Computed values

With DFT (PBE), we obtain for In incorporated on the Sn sublattice (InSn) (3-fold site) in Sn4As3 (R-3m, rhombohedral) (1 in 16) a lattice parameter a of 4.136 Å, a unit-cell edge length c of 36.85 Å, an average distance from the dopant site to its 3 nearest neighbors of 2.826 Å and a volume change per atom of -0.508 %.